DFT results

With PET-OMAD-S (machine-learned potential), we obtain for Rh3Sn in Pm-3m a bulk elastic modulus of 220 GPa. With PET-OMat-S (machine-learned potential), we obtain for Sn3Pb3Se2Te4 in Pm a bulk elastic modulus of 31 GPa. Calculations on Po3P2 in R-3m with r2SCAN+D3(BJ) yield a theoretical band gap E_g of 0.00 eV. Calculations on TiB in Pnma with DFT-PBEsol yield a DOS near E_F (about ±0.4 eV) of 0.543 states/eV per atom. Calculations on Pd2Pt2CoNi in P4mm (superlattice with a 1 + 1 repeat) with DFT (LDA) (remark: doubtful: it includes the strain energy of another functional's geometry) yield an E_f of -0.02 eV atom⁻¹. Calculations on SnSb in Pmma (3 + 3 superlattice) with hybrid DFT (HSE06) (remark: doubtful) yield a DOS near E_F (about ±0.4 eV) of 0.398 states/eV per atom. With SG4, we obtain for HfZrN in P2/m a DOS near E_F (about ±0.4 eV) of 0.708 states/eV per atom. With GFN1-xTB (tight binding), we obtain for 1T-NbS2 (remark: doubtful: it relaxed to a cell whose proportions differ from the given one's by over 8%) a DOS near E_F (about ±0.4 eV) of 0.939 states/eV per atom. With DFT (r2SCAN), we obtain for KNaIn2As2 in Cm (superlattice with a 1 + 1 repeat) a mean atomic volume of 29.2 Å³/atom. With DFT (r2SCAN), we obtain for Ta2Zr2In2AlGa in P4mm (superlattice with a 3 + 3 repeat) a mean atomic volume of 19.0 Å³/atom. Calculations on Y2CS in R3m with DFT-PBEsol yield a mean atomic volume of 18.5 Å³/atom. With DFT-PBEsol, we obtain for MnVFeSi in Pmm2 (4 + 4 superlattice) (remark: doubtful) an E_f of -0.32 eV atom⁻¹.